According to LAK, CdSbAsO$_5$ in P-1 has a hole effective mass m$_h$* harmonically averaged over directions of 1.471 m₀.
At the PBEsol level, a (11-20)-oriented surface of CrMoCN in P3m1 (4.2 Å film) shows a surface formation energy of 3.21 J m⁻².